Simulation summary

Formula; Space group; Method; Remark; Undoped thermopower at room temperature with ∇T along a [μV K⁻¹]; Undoped thermopower at 600 K with ∇T along a [μV K⁻¹]; Undoped thermopower at 900 K with ∇T along a [μV K⁻¹]
Mg2Ir5B2As; P4/mbm; r²SCAN + SOC; The undoped crystal's own electrons and holes change the coefficient by 10 μV/K or more up to 10²¹ per cm³ at 300 K, up to 10²¹ at 600 K and up to 10²¹ at 900 K, and the second set's often at heavier doping and lower temperature too. Those values, of which some even have their sign reversed, hang on the overlap, and on giving electrons and holes the same relaxation time. r2SCAN can close a real gap; -6; -9; -8